{"compound": "orthorhombic ordered Sr0.5Ca0.5Ga2O4", "space_group": "Imm2", "method": "DFT (r2SCAN)", "Kurtz–Perry effective second-harmonic generation coefficient dKP [pm/V]": 0.80, "max. d_SHG (all polarizations parallel) [pm/V]": 1.50, "Miller δ [pm/V]": 0.068}
{"compound": "tetragonal lithium yttrium borohydride (LiY(BH4)4)", "space_group": "P-42m", "method": "DFT (r2SCAN)", "Kurtz–Perry effective second-harmonic generation coefficient dKP [pm/V]": 1.13, "max. d_SHG (all polarizations parallel) [pm/V]": 1.54, "Miller δ [pm/V]": 0.320}